Calculated properties

Within r2SCAN+rVV10, the reaction O-H* + Fe(acac)3 → O-Fe(acac)2* + Hacac (first ligand exchange) on α-cristobalite SiO2(101) with 4.9 single silanols per nm² (1.63 nm² cell) is found to have a change in the pre-reaction adsorption energy on including ZPE of 0.00 eV and a difference in zero-point energy between the separated products and the separated reactants (products minus reactants) of 0.01 eV.